DFT results

[r2SCAN+rVV10] alpha-cristobalite SiO2 (101) surface, single silanol coverage 4.9 /nm², reaction O-AlMeCl* + H2O → O-AlCl(OH)* + CH4 (co-reactant's ligand exchange; following O-H* + AlMe2Cl → O-AlMeCl* + CH4; the grafted Al is bonded to one O and one OH of the surface), periodic surface cell, 1.63 nm²: r(Al-O), bond formed, in the product geometry = 1.71 Å, r(H-O), bond formed, in the product geometry = 0.98 Å